Calculated properties

Within r²SCAN, GaGeF5 (Immm) is found to have an electron mass (along a) of 0.58 m_e, an electron mass (along b) of 0.70 m_e and an electron mass (along c) of 2.0 m_e.
Within r²SCAN, monoclinic SrLa$_{2}$TeO$_{7}$ (P2$_{1}$/c) is found to have an energy of formation of -2.85 eV/atom.
Ru2Ir (C2/m) was studied in r²SCAN, where its states at Fermi level with spin-orbit coupling equals 0.79 per eV per atom and its cohesive energy with spin-orbit coupling equals 6.25 eV/atom.
Within r²SCAN, rhombohedral Ag$_{6}$InGa$_{12}$ (R-3m) is found to have a mean Bader charge (Ag) of -0.29 e, a mean Bader charge (In) of 0.04 e and a mean Bader charge (Ga) of 0.14 e.